DFT results

bare Ru(0001), (cyclopentadienyl)tris(dimethylamido)hafnium adsorbed on a full inhibitor layer of trichloro(propyl)silane (bound by Si(nPr)Cl3 → SiC3H7Cl* + 2 Cl*; 1.3 per nm²), less one molecule per cell,, 1.57 nm² cell, gas at 10 Pa / transition-state theory on rev-vdW-DF2//r2SCAN+rVV10 (remark: not checked against measurements; the inhibitors move aside, over an unknown barrier; with estimated vibrations) / log10 of the fractional coverage of physisorbed or chemisorbed intact molecules in equilibrium with the gas at 250 °C, not counting reactions: 0.0
model native oxide of Mo: a-MoO3, 4.1 OH nm⁻², trichloro(cyclopentadienyl)hafnium adsorbed, 10 Pa gas pressure, 1.46 nm² cell / transition-state theory on optB88-vdW//r2SCAN+rVV10 (remark: not checked against measurements; one patch of a glass that a learned potential made) / log10 of the fractional coverage of physisorbed or chemisorbed intact molecules in equilibrium with the gas at 250 °C, not counting reactions: -3.6
bare W(110), tetrakis(dimethylamido)zirconium adsorbed on a full inhibitor layer of acetylacetone (enol) (bound by Hacac → C5H7O2* + ½ H2; 2.7 per nm²), less one molecule per cell,, 1.48 nm² cell, gas at 10 Pa / transition-state theory on r2SCAN+rVV10 (remark: not checked against measurements; with estimated vibrations) / log10 of the fractional coverage of physisorbed or chemisorbed intact molecules in equilibrium with the gas at 250 °C, not counting reactions: -10.4
AlN(0001) with 0.75 ML NH2 + 0.25 ML NH3 on the surface Al atoms, tricarbonyl(2,3-dimethylbutadiene)ruthenium adsorbed, 10 Pa gas pressure, 1.00 nm² cell / transition-state theory on HSE06-D3(BJ)//r2SCAN+rVV10 (remark: not checked against measurements; the polar slab has an unscreened field) / log10 of the fractional coverage of physisorbed or chemisorbed intact molecules in equilibrium with the gas at 250 °C, not counting reactions: -8.3
clean TiN(100), bis(ethylcyclopentadienyl)ruthenium adsorbed on a full inhibitor layer of hexafluoroacetylacetone (enol) (bound by Hhfac → C5HO2F6* + ½ H2; 2.8 per nm²), 10 Pa gas pressure, 1.78 nm² cell / transition-state theory on r2SCAN+rVV10 (remark: not checked against measurements; its electronic state is in doubt; with estimated vibrations) / log10 of the fractional coverage of physisorbed or chemisorbed intact molecules in equilibrium with the gas at 250 °C, not counting reactions: -9.0
OH-terminated amorphous Al2O3 (7.2 OH nm⁻²), (diethylamino)trimethylsilane adsorbed, 10 Pa gas pressure, 1.11 nm² cell / transition-state theory on r2SCAN+rVV10 (remark: not checked against measurements; one patch of a glass that a learned potential made; the slab has a lower form) / log10 of the fractional coverage of physisorbed or chemisorbed intact molecules in equilibrium with the gas at 250 °C, not counting reactions: -5.0
amorphous SiO2 with 4.1 OH per nm², bis(ethylcyclopentadienyl)ruthenium adsorbed on a full inhibitor layer of tris(dimethylamino)(methyl)silane (bound by SiMe(NMe2)3 + H* → SiC5H15N2* + C2H7N; 1.4 per nm²), less one molecule per cell,, 1.45 nm² cell, gas at 10 Pa / transition-state theory on ωB97M-V//r2SCAN+rVV10 (remark: not checked against measurements; one patch of a glass that a learned potential made; the slab has a lower form; with estimated vibrations) / log10 of the fractional coverage of physisorbed or chemisorbed intact molecules in equilibrium with the gas at 250 °C, not counting reactions: -3.2
clean (110) facet of Mo, MoO2Cl2 adsorbed on a full inhibitor layer of benzotriazole (bound by benzotriazole → C6H5N3*; 2.0 per nm²), 10 Pa gas pressure, 1.54 nm² cell / transition-state theory on optB88-vdW//r2SCAN+rVV10 (remark: not checked against measurements; with estimated vibrations) / log10 of the fractional coverage of physisorbed or chemisorbed intact molecules in equilibrium with the gas at 400 °C, not counting reactions: 0.0
OH-terminated amorphous Ta2O5 (4.7 OH nm⁻²), bis(ethylcyclopentadienyl)ruthenium adsorbed on a full inhibitor layer of butylphosphonic acid (bound by BuPO3H2 + OH* → PC4H10O3* + H2O; 4.7 per nm²), 10 Pa gas pressure, 1.27 nm² cell / transition-state theory on HSE06-D3(BJ)//r2SCAN+rVV10 (remark: not checked against measurements; one patch of a glass that a learned potential made; the slab has a lower form; with estimated vibrations) / log10 of the fractional coverage of physisorbed or chemisorbed intact molecules in equilibrium with the gas at 250 °C, not counting reactions: -8.6
Si(100)-(2×1), with one H on each dimer atom, aniline adsorbed, 1.18 nm² cell, gas at 10 Pa / transition-state theory on rev-vdW-DF2//r2SCAN+rVV10 (remark: not checked against measurements) / log10 of the fractional coverage of physisorbed or chemisorbed intact molecules in equilibrium with the gas at 250 °C, not counting reactions: -9.2
amorphous HfO2 with 6.7 OH per nm², (cyclopentadienyl)tris(dimethylamido)hafnium adsorbed on a full inhibitor layer of isopropanol (bound by iPrOH + OH* → C3H7O* + H2O; 5.0 per nm²), less one molecule per cell,, 1.19 nm² cell, gas at 10 Pa / transition-state theory on HSE06-D3(BJ)//r2SCAN+rVV10 (remark: not checked against measurements; one patch of a glass that a learned potential made; with estimated vibrations) / log10 of the fractional coverage of physisorbed or chemisorbed intact molecules in equilibrium with the gas at 250 °C, not counting reactions: -8.9
hydroxylated wurtzite ZnO(0001), with 5.6 bridging OH per nm², butanethiol adsorbed, 1.08 nm² cell, gas at 10 Pa / transition-state theory on rev-vdW-DF2//r2SCAN+rVV10 (remark: not checked against measurements; includes a rearrangement of the surface; the polar slab has an unscreened field) / log10 of the fractional coverage of physisorbed or chemisorbed intact molecules in equilibrium with the gas at 250 °C, not counting reactions: -7.7